Within evGW0@r²SCAN, calcium titanium sulfide (I4/mcm) is found to have a computed band gap of 0.90 eV.

Zn3Ca2Ge (010) (Pmc2_1) (7.7 Å film) was studied in vdW-DF2, where its computed band gap equals 0.00 eV.

Within HLE16, Sr2CsO6I (R3) is found to have a computed band gap of 2.99 eV.

InNaSe2 (11-20) (R-3m) (7.9 Å film) was studied in LAK, where its computed band gap equals 2.52 eV.

Within HSE12, Sn4Co (I4_1/acd) is found to have a computed band gap of 0.00 eV.

Within MN12-SX, Rb2K2AuBr2Cl (P2/m) is found to have a computed band gap of 3.41 eV.

Within r²SCAN, the (110) surface of Ti3Cu2 (I4/mmm) (8.7 Å film) is found to have a computed band gap of 0.00 eV.

Ca5Se4Te (001) (I4/m) (11.9 Å film) was studied in HSE06, where its computed band gap equals 3.00 eV.

Experimentally, bulk BaTiO3 (perovskite, P4mm) has a band gap of 3.3 eV (approximate). barium titanate (001) (C2/m) (12.1 Å film) was studied in HISS, where its computed band gap equals 5.76 eV.

Within HISS+SOC, a two-dimensional structure of Ga4Se3S (C2/m) (3 layers) is found to have a computed band gap of 2.57 eV.

Pt3La3P2 (001) (Cmcm) (7.7 Å film) was studied in HSE06, where its computed band gap equals 0.00 eV.

The (001) surface of BaHfSe3 (Cmcm) (10.4 Å film) was studied in HISS+SOC, where its computed band gap equals 2.23 eV.